Q: What does DFT (r2SCAN) give for RhNiSi₂ (P4mm, tetragonal)?
A: The ε2 at 0.5 eV excluding the intraband (Drude) term is 3.0, the ε2 at 0.75 eV excluding the intraband (Drude) term is 7.5, the ε2 at 1 eV excluding the intraband (Drude) term is 12, the ε2 at 1.25 eV excluding the intraband (Drude) term is 21, the ε2 at 1.5 eV excluding the intraband (Drude) term is 17 and the ε2 at 2 eV excluding the intraband (Drude) term is 21.

Q: What does DFT (r2SCAN) give for ZnAu₃Cu₃ (P6₃/m, hexagonal)?
A: The ε2 at 0.5 eV excluding the intraband (Drude) term is 53, the ε2 at 0.75 eV excluding the intraband (Drude) term is 28, the ε2 at 1 eV excluding the intraband (Drude) term is 24, the ε2 at 1.25 eV excluding the intraband (Drude) term is 30, the ε2 at 1.5 eV excluding the intraband (Drude) term is 16 and the ε2 at 2 eV excluding the intraband (Drude) term is 9.0.

Q: What does DFT (r2SCAN) give for GaIrRuSc (Pmmm, orthorhombic)?
A: The ε2 at 3 eV excluding the intraband (Drude) term is 15 and the ε2 at 5 eV excluding the intraband (Drude) term is 12.

Task: estimate the DFT (r2SCAN) result for ZnAg₃Sr₂ (Fmmm, orthorhombic).
Answer: ε2 at 0.5 eV excluding the intraband (Drude) term 46, ε2 at 0.75 eV excluding the intraband (Drude) term 17, ε2 at 1 eV excluding the intraband (Drude) term 9.8, ε2 at 1.25 eV excluding the intraband (Drude) term 16, ε2 at 1.5 eV excluding the intraband (Drude) term 19 and ε2 at 2 eV excluding the intraband (Drude) term 11

Q: What does r²SCAN+rVV10 give for SrZrTe4 (Cmcm)?
A: The ε2 at 3 eV excluding the intraband (Drude) term is 6.6 and the ε2 at 5 eV excluding the intraband (Drude) term is 8.4.

Q: What does DFT (r2SCAN) give for GaIn₂Ru₂ (P4/mbm, tetragonal)?
A: The ε2 at 0.5 eV excluding the intraband (Drude) term is 18, the ε2 at 0.75 eV excluding the intraband (Drude) term is 17, the ε2 at 1 eV excluding the intraband (Drude) term is 22, the ε2 at 1.25 eV excluding the intraband (Drude) term is 16, the ε2 at 1.5 eV excluding the intraband (Drude) term is 10 and the ε2 at 2 eV excluding the intraband (Drude) term is 14.

Q: What does DFT (r2SCAN) give for Zn₃FeSc₂ (R3̄m, rhombohedral)?
A: The ε2 at 3 eV excluding the intraband (Drude) term is 10 and the ε2 at 5 eV excluding the intraband (Drude) term is 7.2.

Task: estimate the DFT (r2SCAN) result for Al₅Ag₄La₂ (Fmmm, orthorhombic).
Answer: ε2 at 3 eV excluding the intraband (Drude) term 12 and ε2 at 5 eV excluding the intraband (Drude) term 6.2

Task: estimate the DFT (r2SCAN) result for Zn₂Pd₅MgCa₂ (P4/mbm, tetragonal).
Answer: ε2 at 0.5 eV excluding the intraband (Drude) term 50, ε2 at 0.75 eV excluding the intraband (Drude) term 46, ε2 at 1 eV excluding the intraband (Drude) term 31, ε2 at 1.25 eV excluding the intraband (Drude) term 24, ε2 at 1.5 eV excluding the intraband (Drude) term 19 and ε2 at 2 eV excluding the intraband (Drude) term 12

Q: What does DFT (r2SCAN) give for Zr2Ti2GeSi (P4mm)?
A: The ε2 at 3 eV excluding the intraband (Drude) term is 18 and the ε2 at 5 eV excluding the intraband (Drude) term is 7.6.

Q: What does DFT (r2SCAN) give for Ga₂Pt₂Na (P4/mbm, tetragonal)?
A: The ε2 at 3 eV excluding the intraband (Drude) term is 8.0 and the ε2 at 5 eV excluding the intraband (Drude) term is 8.2.

Q: What does DFT (r2SCAN) give for Pt₅Ta₃ (P4/mmm, tetragonal)?
A: The ε2 at 0.5 eV excluding the intraband (Drude) term is 54, the ε2 at 0.75 eV excluding the intraband (Drude) term is 29, the ε2 at 1 eV excluding the intraband (Drude) term is 16, the ε2 at 1.25 eV excluding the intraband (Drude) term is 14, the ε2 at 1.5 eV excluding the intraband (Drude) term is 13 and the ε2 at 2 eV excluding the intraband (Drude) term is 14.

Task: estimate the DFT (r2SCAN) result for BiIrMg₄ (C2/c, monoclinic).
Answer: ε2 at 3 eV excluding the intraband (Drude) term 14 and ε2 at 5 eV excluding the intraband (Drude) term 5.5

Task: estimate the DFT (r2SCAN) result for Sn₂AuAg (R3m, rhombohedral).
Answer: ε2 at 3 eV excluding the intraband (Drude) term 8.6 and ε2 at 5 eV excluding the intraband (Drude) term 4.2

Q: What does DFT (r2SCAN) give for Ga₂Ru₃Zr (P3̄m1, trigonal)?
A: The ε2 at 3 eV excluding the intraband (Drude) term is 19 and the ε2 at 5 eV excluding the intraband (Drude) term is 14.

Q: What does DFT (r2SCAN) give for MnMo₂WB₄ (Amm2, orthorhombic)?
A: The ε2 at 0.5 eV excluding the intraband (Drude) term is 69, the ε2 at 0.75 eV excluding the intraband (Drude) term is 48, the ε2 at 1 eV excluding the intraband (Drude) term is 39, the ε2 at 1.25 eV excluding the intraband (Drude) term is 33, the ε2 at 1.5 eV excluding the intraband (Drude) term is 31 and the ε2 at 2 eV excluding the intraband (Drude) term is 26.

Task: estimate the r²SCAN+rVV10 result for TaSeS (R3m).
Answer: ε2 at 3 eV excluding the intraband (Drude) term 5.8 and ε2 at 5 eV excluding the intraband (Drude) term 9.7

Q: What does DFT (r2SCAN) give for PtScP (P6̄2m, hexagonal)?
A: The ε2 at 0.5 eV excluding the intraband (Drude) term is 32, the ε2 at 0.75 eV excluding the intraband (Drude) term is 19, the ε2 at 1 eV excluding the intraband (Drude) term is 16, the ε2 at 1.25 eV excluding the intraband (Drude) term is 28, the ε2 at 1.5 eV excluding the intraband (Drude) term is 24 and the ε2 at 2 eV excluding the intraband (Drude) term is 17.

Q: What does DFT (r2SCAN) give for SnP (P4/mmm, tetragonal)?
A: The ε2 at 3 eV excluding the intraband (Drude) term is 16 and the ε2 at 5 eV excluding the intraband (Drude) term is 6.8.

Q: What does DFT (r2SCAN) give for Pd7ZnSb2Te2 (I4/mmm)?
A: The ε2 at 3 eV excluding the intraband (Drude) term is 9.7 and the ε2 at 5 eV excluding the intraband (Drude) term is 4.4.

Task: estimate the DFT (r2SCAN) result for CaAgSn3 (Cmmm).
Answer: ε2 at 0.5 eV excluding the intraband (Drude) term 88, ε2 at 0.75 eV excluding the intraband (Drude) term 49, ε2 at 1 eV excluding the intraband (Drude) term 25, ε2 at 1.25 eV excluding the intraband (Drude) term 22, ε2 at 1.5 eV excluding the intraband (Drude) term 24 and ε2 at 2 eV excluding the intraband (Drude) term 19

Task: estimate the DFT (r2SCAN) result for Zn₅Ca₂Si₃ (P4̄m2, tetragonal).
Answer: ε2 at 3 eV excluding the intraband (Drude) term 15 and ε2 at 5 eV excluding the intraband (Drude) term 6.7

Q: What does DFT (r2SCAN) give for Sn₂AlBa₂ (Ibam, orthorhombic)?
A: The ε2 at 3 eV excluding the intraband (Drude) term is 13 and the ε2 at 5 eV excluding the intraband (Drude) term is 6.5.

Q: What does DFT (r2SCAN) give for Mg₂YLa (P4/mmm, tetragonal)?
A: The ε2 at 3 eV excluding the intraband (Drude) term is 10 and the ε2 at 5 eV excluding the intraband (Drude) term is 5.2.

Q: What does DFT (r2SCAN) give for Sr2Ir4GeSb3 (P-4m2)?
A: The ε2 at 3 eV excluding the intraband (Drude) term is 7.1 and the ε2 at 5 eV excluding the intraband (Drude) term is 6.5.

Task: estimate the DFT (r2SCAN) result for TiLaAs₂ (R3̄m, rhombohedral).
Answer: ε2 at 0.5 eV excluding the intraband (Drude) term 66, ε2 at 0.75 eV excluding the intraband (Drude) term 16, ε2 at 1 eV excluding the intraband (Drude) term 8.9, ε2 at 1.25 eV excluding the intraband (Drude) term 9.3, ε2 at 1.5 eV excluding the intraband (Drude) term 11 and ε2 at 2 eV excluding the intraband (Drude) term 15

Q: What does r²SCAN+rVV10 give for Bi₅Y (Cmmm, orthorhombic)?
A: The ε2 at 0.5 eV excluding the intraband (Drude) term is 92, the ε2 at 0.75 eV excluding the intraband (Drude) term is 61, the ε2 at 1 eV excluding the intraband (Drude) term is 52, the ε2 at 1.25 eV excluding the intraband (Drude) term is 49, the ε2 at 1.5 eV excluding the intraband (Drude) term is 37 and the ε2 at 2 eV excluding the intraband (Drude) term is 24.

Task: estimate the DFT (r2SCAN) result for GaZn₂Sc₆ (Immm, orthorhombic).
Answer: ε2 at 0.5 eV excluding the intraband (Drude) term 70, ε2 at 0.75 eV excluding the intraband (Drude) term 46, ε2 at 1 eV excluding the intraband (Drude) term 39, ε2 at 1.25 eV excluding the intraband (Drude) term 31, ε2 at 1.5 eV excluding the intraband (Drude) term 27 and ε2 at 2 eV excluding the intraband (Drude) term 15

Q: What does DFT (r2SCAN) give for Pd₂NdSi₂ (I4/mmm, tetragonal)?
A: The ε2 at 0.5 eV excluding the intraband (Drude) term is 37, the ε2 at 0.75 eV excluding the intraband (Drude) term is 39, the ε2 at 1 eV excluding the intraband (Drude) term is 27, the ε2 at 1.25 eV excluding the intraband (Drude) term is 19, the ε2 at 1.5 eV excluding the intraband (Drude) term is 13 and the ε2 at 2 eV excluding the intraband (Drude) term is 8.9.

Q: What does DFT (r2SCAN) give for Zn₃Cu₂Ta (P4/mmm, tetragonal)?
A: The ε2 at 0.5 eV excluding the intraband (Drude) term is 64, the ε2 at 0.75 eV excluding the intraband (Drude) term is 40, the ε2 at 1 eV excluding the intraband (Drude) term is 27, the ε2 at 1.25 eV excluding the intraband (Drude) term is 22, the ε2 at 1.5 eV excluding the intraband (Drude) term is 16 and the ε2 at 2 eV excluding the intraband (Drude) term is 13.

Task: estimate the DFT (r2SCAN) result for CuRhTi₂ (P4/mmm, tetragonal).
Answer: ε2 at 3 eV excluding the intraband (Drude) term 16 and ε2 at 5 eV excluding the intraband (Drude) term 14

Task: estimate the DFT (r2SCAN) result for U₃NaK₄O₁₂ (Im3̄m, cubic).
Answer: ε2 at 0.5 eV excluding the intraband (Drude) term 5.8, ε2 at 0.75 eV excluding the intraband (Drude) term 1.7, ε2 at 1 eV excluding the intraband (Drude) term 0.87, ε2 at 1.25 eV excluding the intraband (Drude) term 0.48, ε2 at 1.5 eV excluding the intraband (Drude) term 0.27 and ε2 at 2 eV excluding the intraband (Drude) term 0.14